Computed values

[rev-vdW-DF2] (101) surface of α-cristobalite SiO2 with 4.9 Q³ silanols/nm², band of the bend of OH bonded to Si (mixed with the Si-O stretch of OH bonded to Si; motion of the slab's own bonds; the lower in wavenumber of 2 such; one mode per cell) at the reacting site before the step O-SiMe3* + AlCl3 → O-AlCl2* + SiMe3Cl (earlier: SiMe3(NMe2) binds at O-H and loses NMe2 as HNMe2), 1.6 nm² supercell (remark: not checked against measurements): integrated IR absorption intensity per cell, polarised along the surface normal = 0.1 km/mol